Computed values

We ran PBEsol+D3 on a S-on-Br substitution in Zn2PBr in P-4m2 (on 1 of 8 sublattice sites) and found that its calculated maximum gap around the Fermi energy is 1.533 eV and its calculated gap between the highest occupied and lowest unoccupied levels is 0.000 eV.
When the (100) surface of Pt5Sn in Cmmm (10.0 Å film) is calculated with HSE06, the E_vac − EF is 5.24 eV.
We ran r²SCAN-L on Cu2ZrS3 in C2/m and found that its calculated Eg is 0.64 eV.
We ran PBEsol on Al2BP2As in I-4m2 and found that its directional harmonic mean hole mass ⟨1/mh*⟩⁻¹ is 0.289 m_0, its isotropic shear modulus μ (Hill approximation) is 53.43 GPa, its E_VRH is 135.5 GPa, its single-crystal elastic constant C11 is 176.1 GPa and its single-crystal elastic constant C12 is 36.11 GPa.
We ran r2SCAN on the (110) face of ZnCN2 (zinc cyanamide) in I-42d (d_slab = 6.2 Å) and found that its surface energy is 0.38 J m-2.
We ran r²SCAN+rVV10 on Pb2OF2 in P42/nmc and found that its formation energy per atom is -2.07 eV atom⁻¹.
We ran HSE06 on L12 Pt3Ag and found that its calculated Eg is 0.00 eV.
When a sheet of HfSeTe in C2/m (1 layer) is calculated with r²SCAN+D3(BJ), the cleavage energy Ecl is 0.33 J m-2.